Crystal	System	Method	Remark	ν̃_harm [cm^-1]
α-cristobalite SiO2(101) with 4.9 single silanols per nm²	band of the bend of OH bonded to Si (one mode per cell) at the reacting site after the step O-H* + GaMe3 → O-GaMe2* + CH4, 1.6 nm² cell	rev-vdW-DF2	such values missed their lab check in r2SCAN+rVV10; the product may have lower forms	1020